Calculated properties

With LDA, we obtain for SrAu2ZnAl2 (C2/m) an electronic density of states near the Fermi level (within about 0.4 eV) of 0.333 states/eV per atom.
Calculations on Ti2TaMoNb2C6 (#5) ((001) plane strained biaxially by -1%) with HSE06 yield an electronic density of states near the Fermi level (within about 0.4 eV) of 0.249 states/eV per atom, an elastic strain energy of 4.523 meV/atom and an average in-plane stress (σ_xx + σ_yy)/2 (tensile > 0) of -7.014 GPa.
Calculations on ZrTi5C6 (P-3m1) with SCAN yield an electronic density of states near the Fermi level (within about 0.4 eV) of 0.141 states/eV per atom.
Calculations on zinc nitride (#12) with optPBE-vdW yield an electronic density of states near the Fermi level (within about 0.4 eV) of 0.034 states/eV per atom.
With HSE12, we obtain for Pt4Pd3Au5 (Cm) an electronic density of states near the Fermi level (within about 0.4 eV) of 0.473 states/eV per atom.
Calculations on HfTi3Ta4Ge4 (#107) with r²SCAN+SOC yield an electronic density of states near the Fermi level (within about 0.4 eV) of 0.527 states/eV per atom and a mixing energy relative to HfTaGe and TiTaGe in the P4/nmm structure of 8.749 meV/atom.
Calculations on TiNbCo10 (#12) with r²SCAN (remark: doubtful) yield an electronic density of states near the Fermi level (within about 0.4 eV) of 0.726 states/eV per atom, an electron spin polarization in an energy window around E_F of -53.78 %, a largest normal-mode wavenumber at the simulation cell's Brillouin-zone center of 296.1 cm^-1, a maximum spin magnetic moment on a single atom of 1.784 μB and a mixing energy relative to TiCo5 and NbCo5 in the Cmmm structure of 0.023 meV/atom.
With PBEsol, we obtain for NbMnCoGa (#216) an electronic density of states near the Fermi level (within about 0.4 eV) of 0.596 states/eV per atom and a largest normal-mode wavenumber at the simulation cell's Brillouin-zone center of 284.7 cm^-1.
Calculations on Nb3Mo2Co (#123) with r²SCAN yield an electronic density of states near the Fermi level (within about 0.4 eV) of 0.851 states/eV per atom.
With LDA, we obtain for Y2AsO2 (#139) an electronic density of states near the Fermi level (within about 0.4 eV) of 0.190 states/eV per atom.
Calculations on In2B4As3N3 (#156) with r²SCAN+SOC yield an electronic density of states near the Fermi level (within about 0.4 eV) of 0.132 states/eV per atom.
Calculations on ordered Ta0.5Nb0.5N (#69) with AM05 yield an electronic density of states near the Fermi level (within about 0.4 eV) of 0.675 states/eV per atom.